Calculated properties

r2SCAN run on FeB4 [P63/mmc] finished: R(450 nm) = 38 %, R(550 nm) = 45 %, R(633 nm) = 47 %, R(650 nm) = 48 %
r2SCAN run on FeNiGe4 (iron nickel germanide) [I4/mcm] finished: R(450 nm) = 55 %, R(550 nm) = 56 %, R(633 nm) = 58 %, R(650 nm) = 59 %
r2SCAN run on V4AuSiC2 [P-6m2] finished: R(450 nm) = 51 %, R(550 nm) = 51 %, R(633 nm) = 60 %, R(650 nm) = 61 %
r2SCAN run on SrAu2Zn intermetallic [Pnma] finished: R(450 nm) = 56 %, R(550 nm) = 60 %, R(633 nm) = 61 %, R(650 nm) = 61 %
r2SCAN run on Ni5Ga3 [Pbam] finished: R(450 nm) = 48 %, R(550 nm) = 58 %, R(633 nm) = 64 %, R(650 nm) = 65 %
r2SCAN run on YbMgGe (ytterbium magnesium germanide) [Pnma] finished: R(450 nm) = 54 %, R(550 nm) = 50 %, R(633 nm) = 50 %, R(650 nm) = 49 %
r2SCAN run on La2Pt4ZnSb3 [P-4m2] finished: R(450 nm) = 44 %, R(550 nm) = 45 %, R(633 nm) = 46 %, R(650 nm) = 47 %
r2SCAN run on V3Cr4Mn [P4/mmm] finished: R(450 nm) = 56 %, R(550 nm) = 54 %, R(633 nm) = 53 %, R(650 nm) = 52 %
r2SCAN run on CrCo5Al4 intermetallic [P4/mmm] finished: R(450 nm) = 48 %, R(550 nm) = 48 %, R(633 nm) = 48 %, R(650 nm) = 48 %
r2SCAN run on La2Ni3AuGe4 (lanthanum nickel gold germanide) [P-4m2] finished: R(450 nm) = 42 %, R(550 nm) = 48 %, R(633 nm) = 46 %, R(650 nm) = 46 %
r2SCAN run on HfTiCSe [P-3m1] finished: R(450 nm) = 32 %, R(550 nm) = 44 %, R(633 nm) = 49 %, R(650 nm) = 49 %
r2SCAN run on Y2MgAu3Zn4 intermetallic [P-4m2] finished: R(450 nm) = 47 %, R(550 nm) = 57 %, R(633 nm) = 70 %, R(650 nm) = 71 %
r2SCAN run on CuZn2Ga6 [R3] finished: R(450 nm) = 85 %, R(550 nm) = 86 %, R(633 nm) = 86 %, R(650 nm) = 87 %
r2SCAN run on Y5RuRh4 intermetallic [P4/mmm] finished: R(450 nm) = 34 %, R(550 nm) = 43 %, R(633 nm) = 53 %, R(650 nm) = 56 %
r2SCAN run on HfCoZn intermetallic [Cmcm] finished: R(450 nm) = 52 %, R(550 nm) = 56 %, R(633 nm) = 54 %, R(650 nm) = 53 %
r2SCAN run on Ca19Ag8N7 [Fm-3m] finished: R(450 nm) = 32 %, R(550 nm) = 44 %, R(633 nm) = 54 %, R(650 nm) = 52 %
r2SCAN+rVV10 run on Y5Si2Bi2 [Cmce] finished: R(450 nm) = 38 %, R(550 nm) = 44 %, R(633 nm) = 45 %, R(650 nm) = 45 %
r2SCAN run on Y4Ru3Pd [P4/mmm] finished: R(450 nm) = 40 %, R(550 nm) = 48 %, R(633 nm) = 53 %, R(650 nm) = 54 %
r2SCAN run on Nb2V2GeSi [P4mm] finished: R(450 nm) = 53 %, R(550 nm) = 55 %, R(633 nm) = 54 %, R(650 nm) = 54 %
r2SCAN run on Ti3RhC2 (titanium rhodium carbide) [P63/mmc] finished: R(450 nm) = 49 %, R(550 nm) = 52 %, R(633 nm) = 58 %, R(650 nm) = 59 %
r2SCAN+rVV10 run on Mg2ZrN2 (magnesium zirconium nitride) [P-3m1] finished: R(450 nm) = 16 %, R(550 nm) = 40 %, R(633 nm) = 52 %, R(650 nm) = 53 %
r2SCAN run on Y3ScZn2 intermetallic [P4/mmm] finished: R(450 nm) = 48 %, R(550 nm) = 48 %, R(633 nm) = 45 %, R(650 nm) = 45 %
r2SCAN run on VWP2 (vanadium tungsten phosphide) [P-3m1] finished: R(450 nm) = 48 %, R(550 nm) = 53 %, R(633 nm) = 53 %, R(650 nm) = 55 %
r2SCAN run on Ag5AsO6 [C2/m] finished: R(450 nm) = 16 %, R(550 nm) = 16 %, R(633 nm) = 18 %, R(650 nm) = 20 %
r2SCAN run on Zr3Ni4 intermetallic [R-3] finished: R(450 nm) = 52 %, R(550 nm) = 53 %, R(633 nm) = 52 %, R(650 nm) = 53 %
r2SCAN run on Ta3Ru intermetallic [Cmcm] finished: R(450 nm) = 61 %, R(550 nm) = 63 %, R(633 nm) = 65 %, R(650 nm) = 65 %
r2SCAN run on Zr3Ir2PdAl3 intermetallic [P-62m] finished: R(450 nm) = 51 %, R(550 nm) = 57 %, R(633 nm) = 56 %, R(650 nm) = 56 %
r2SCAN run on Au6ZnGe (gold zinc germanide) [I4/mmm] finished: R(450 nm) = 57 %, R(550 nm) = 63 %, R(633 nm) = 73 %, R(650 nm) = 75 %
r2SCAN run on Mg2Cu9In intermetallic [R-3m] finished: R(450 nm) = 61 %, R(550 nm) = 69 %, R(633 nm) = 78 %, R(650 nm) = 80 %
r2SCAN run on BaLaNi2P2 (barium lanthanum nickel phosphide) [P-3m1] finished: R(450 nm) = 31 %, R(550 nm) = 37 %, R(633 nm) = 41 %, R(650 nm) = 44 %
r2SCAN run on Sc4InSnN [Cmcm] finished: R(450 nm) = 42 %, R(550 nm) = 45 %, R(633 nm) = 47 %, R(650 nm) = 48 %
r2SCAN run on Zr4Rh5Ir intermetallic [C2/m] finished: R(450 nm) = 49 %, R(550 nm) = 51 %, R(633 nm) = 55 %, R(650 nm) = 55 %